Simulation summary

SrCaNBr (space group R3m)
functional: PET-MAD-S 1.6 (machine-learned potential)
bulk modulus B: 52 GPa